H at an interstitial site in amorphous In-Ga-Zn oxide (In:Ga:Zn = 4:2:3 at. ratio) (simulation cell of 168 atoms, sample ID 2, Fermi level at the conduction band bottom, energies vs. ½H2) was studied in r²SCAN (remark: a learned potential made the glass; not checked against measurements), where its defect formation energy at the lowest-energy site, q = +1 equals -1.53 eV and its minimum formation energy across sites in the -1 charge state, excluding non-hydride configurations at -1 equals 0.66 eV.
Within r²SCAN, an O vacancy in amorphous InGaZnO4 of low density (5.53 g/cm³) (168-atom sample no. 5, Fermi level at the conduction band minimum, against ½O2) (remark: a learned potential made the glass; not checked against measurements; corrected for the glass's own relaxation) is found to have a defect formation energy at the lowest-energy site, q = +2 of 2.33 eV.
Within HISS, interstitial H in amorphous In-Ga-Zn oxide (In:Ga:Zn = 1:3:6) (154-atom sample no. 4, Fermi level at the conduction band minimum, against ½H2) (remark: a learned potential made the glass; not checked against measurements) is found to have a defect formation energy at the lowest-energy site, q = +1 of -0.58 eV and a minimum formation energy across sites in the -1 charge state, excluding non-hydride configurations at -1 of -0.99 eV.
H at an interstitial site in amorphous In-Ga-Zn oxide (In:Ga:Zn = 2:2:1 at. ratio) (simulation cell of 168 atoms, sample ID 3, Fermi level at the conduction band bottom, energies vs. ½H2) was studied in r²SCAN (remark: a learned potential made the glass; not checked against measurements; includes a lasting rearrangement of the glass), where its formation energy E_f at the most favorable site for OH with two neighboring trapped electrons at charge -1 equals 0.05 eV.